DFT results

(0001) slab in vacuum with 6 cation layers cleaved from bulk wurtzite GaN (space group P6_3mc), 2×2 periodicity, ion pairs adsorbed at 1 per 35 Å², OH⁻ on the positive side and H⁺ on the negative side | LDA on r2SCAN+rVV10 geometries (remark: not checked against measurements; unsure, as the film's gap is nearly or fully closed in r2SCAN+rVV10; without spin, though a triplet is lower in r2SCAN+rVV10; it may have no barrier to the lower form; sensitive to the arrangement of H; only metastable) | E_vac at the face with positive polarisation charge referenced to E_vac at the face with negative polarisation charge: -2.29 eV
polar o-phase (Pca21) Hf0.5Zr0.5O2 (101) film with 7 layers of metal ions and vacuum on both sides, polar axis along c, alternating Hf and Zr planes, clean surfaces | LDA on r2SCAN+rVV10 geometries (remark: not checked against measurements; it may have no barrier to the lower form; only metastable) | E_vac at the face with positive polarisation charge referenced to E_vac at the face with negative polarisation charge: -1.76 eV